scalar-relativistic LDA predicts that a two-atom system of uncharged Mn and Mo in free space (lowest state found, referenced to the free atoms) (remark: not checked against measurements) has an interaction energy at a separation of 2 Å of -2.723 eV and an interaction energy at a separation of 2.2 Å of -2.344 eV.
transition-state theory on ωB97M-V//r2SCAN+rVV10 gives the reaction O-Hf(MeCp)2(OMe)* + H2S → O-Hf(MeCp)2(SH)* + MeOH (co-reactant's ligand exchange; following O-H* + Hf(MeCp)2Me(OMe) → O-Hf(MeCp)2(OMe)* + CH4; the grafted Hf is bonded to one O of the surface) on α-cristobalite SiO2(101) surface with a single-silanol density of 4.9 nm⁻² (slab model with a 1.63 nm² lateral cell) (remark: r2SCAN+rVV10 missed its lab check on barriers; a higher saddle may lie on the way) a log k (base 10, s⁻¹) referenced to the adsorbed state, T = 300 °C of 1.8 and a log k (base 10, s⁻¹) referenced to the adsorbed state, T = 400 °C of 3.3.
ωB97M-V/SMD//B3LYP-D4 predicts that the aqueous cleavage of the Ta-N bond of TaO(OH)2-NHTaO(OH)2 (a cluster model of the oxidised surface of a nitride of Ta) by H3PO4 (3 further explicit waters, etchant at 1 mol/L, a path on which the metal first binds the new group) (remark: this method missed its lab check; includes the metal's uptake of water; the metal may hold too few waters; forms with a further bridge, which can be much lower, were left out) has a reactant-complex free energy at 25 °C, referenced to the free reactants of -95.2 kJ mol⁻¹, a ΔG_TS1 relative to the sum of the isolated reactants (Ta–O bond making, T = 25 °C) of -77.0 kJ mol⁻¹, a G(intermediate) − G(separated reactants) at 25 °C (bond intact, new non-aqua ligand on the metal) of -126.3 kJ mol⁻¹, a ΔG_TS2 relative to the free reactants (Ta-N breaking, T = 25 °C) of -85.6 kJ mol⁻¹ and a relative free energy of the product complex (PC) at 25 °C, with the sum of the isolated reactants set to zero of -167.1 kJ mol⁻¹.
r2SCAN-D4//ωB97X-D3(BJ) gives the gas-phase silylation reaction SiH3N(CH3)2 + SiHCl3 → CH3N(CH3)SiH2SiCl3 + H2 (remark: not checked against measurements) an activation enthalpy at 298 K relative to the separated reactants on the singlet surface of 183.7 kJ mol⁻¹.
HSE06 (relaxed in HSE06) gives interstitial H2 in a-InGaZnO4 (mean over sites next to voids) (remark: a learned potential made the glass; not checked against measurements) a smallest single-jump activation barrier for converting H2 into one metal-coordinated H and one OH (q = 0) of 0.50 eV and a lowest single-jump migration energy E_m of H2 (charge 0) of 0.95 eV.
rev-vdW-DF2//r2SCAN+rVV10 gives the etch step HF(g) → F (on 1 Ir) + H (on 1 O) (HF splitting its H-F bond, starting over Ir and O) on bare IrO2(110) surface (periodic surface cell, 1.20 nm² in area) (remark: not checked against measurements) a reaction energy referenced to the separated reactants of -2.06 eV.
DFT (LDA) gives a 5-layer stack of MoS2 in AbA BcB AbA BcB CaC stacking (sites labeled bottom to top, uppercase for anions and lowercase for cations) (remark: not checked against measurements; the LDA lacks long-range dispersion) an areal binding energy per interlayer interface of 12.59 meV/Å^2.
one-shot HSE06 on r2SCAN+rVV10 orbitals and geometries predicts that a free-standing (101) film of 4 cation layers cut from anatase (I41/amd) TiO2 (2×1 cell, with 2 NH3 taken up on each face per 39 Å² cell) (remark: this method missed its lab check; sensitive to the arrangement of H; the k-mesh can miss a band edge) has an ionization energy from the bulk VBM averaged over both surfaces of 5.43 eV.
PBEsol on HSE06 geometries predicts that tungsten in an interstitial position (W_i) in monoclinic hafnium oxide (space group P2_1/c) (charge +3, spin 1/2, about C1 symmetry, nucleus: W with 7 O at 2.03 to 2.28 Å and 1 Hf at 2.52 Å, part of the defect and with the most spin) (remark: transition-metal guests' couplings missed their lab check; the orbital term is left out, and may be large; the isotropic part lacks core polarization) has an axial hyperfine parameter b for ¹⁸³W (with A∥ = a + 2b) of 28.5 MHz.
rev-vdW-DF2 gives the reaction AlH3Br* → AlH3* + Br* on W(110) (remark: this method missed its lab check) an energy barrier for the surface reaction from the adsorbed initial state of 0.48 eV.
r2SCAN-D4//ωB97X-D3(BJ) gives the gas-phase dissociative electron attachment e⁻ + GaMe3(NHMe2) → GaMe3⁻ + HNMe2 (remark: not checked against measurements) a 0 K thermochemical threshold energy of 0.92 eV.
r2SCAN+rVV10 predicts that the reaction N-H* + Ru(tmm)(CO)3 → N-Ru(CO)3(tmm·H)* (Ru(tmm)(CO)3 = tricarbonyl(trimethylenemethane)ruthenium) at a full inhibitor layer of acetylacetone (enol) (bound by Hacac + NH2* → C5H7O2* + NH3; 3.4 per nm²) on amorphous Si3N4, surface groups: 4.3 NH2/nm² + 4.3 NH/nm² (1.16 nm² of surface per supercell) (remark: not checked against measurements; from a constrained structure, not a true saddle; its edge-sharing tetrahedra may be unusually reactive; one patch of a glass that a learned potential made; the slab has a lower form) has an apparent activation energy relative to the separated reactants of 3.45 eV, an energy barrier with respect to the adsorbed state of 3.94 eV and a transition-state destabilization by the inhibitor (positive if raised), inhibited minus uninhibited surface at their respective best sites of 3.08 eV.
DFT (r2SCAN) predicts that an O atom (bonded to 1 In, 1 Ga and 1 Zn; to 2 In, 1 Ga and 1 Zn without the defect; 2.76 Å from the defect) at interstitial H (charge -1; as H on metal; nearest metals In at 1.8 Å, Zn at 2.0 Å, In at 2.8 Å, In at 2.9 Å and Ga at 2.9 Å) in amorphous In-Ga-Zn oxide (In:Ga:Zn = 2:1:1) (remark: such values missed their lab check; a learned potential made the glass; usually not the lowest form at this charge) has a ¹⁷O quadrupole coupling constant (C_Q) of -4.16 MHz and a quadrupolar asymmetry of 0.72.
PBEsol on r2SCAN geometries predicts that the intrinsic stacking fault (ISF) on (111) in aluminum arsenide (AlAs) (space group F-43m) (free-electron density of 10×10²⁰ /cm³) (remark: not checked against measurements) has a fault energy per unit area of 44.2 mJ/m².
CCSD(T)//ωB97X-D3(BJ) predicts that the gas-phase DEA reaction WOI + e⁻ → WO⁻ + I (remark: not checked against measurements; some of this molecule's thresholds have a large triples correction; includes a large, rough spin-orbit shift) has a 0 K thermochemical threshold energy of 2.02 eV.
RPBE//rev-vdW-DF2 predicts that the reaction Ni(Cp)* → Ni* + (Cp)* on Ni(111) (remark: this method puts whole depositions too far uphill) has a reaction energy relative to isolated adsorbed species, without coadsorbate interactions of 0.79 eV.